Compound & Symmetry & Functional & Density of states within about 0.4 eV of the Fermi energy [states/eV per atom] \\
\hline
Ba2Au5Ag5 & Pmmm, No. 47 & MGGAC & 0.398 \\